First-principles data

compound	symmetry	case	theory	surface energy [J/m²]
cubic LuNiZnIn	F-43m	(110) face, 4.6 Å film	PBEsol	1.21